Q: What does optB86b-vdW give for a 4-layer stack of WS2 in AbA CaC AcA CaC stacking (sites lettered from the bottom, anions in capitals) (remark: not checked against measurements; this method probably binds layers somewhat too strongly)?
A: The binding energy per interface between layers is 25.26 meV/Å^2.

Task: estimate the optB86b-vdW result for a MoS2 multilayer of 5 layers stacked AbA CaC AbA BcB CbC (sites lettered from the bottom, anions in capitals) (remark: not checked against measurements; this method probably binds layers somewhat too strongly).
Answer: binding energy per interface between layers 25.26 meV/Å^2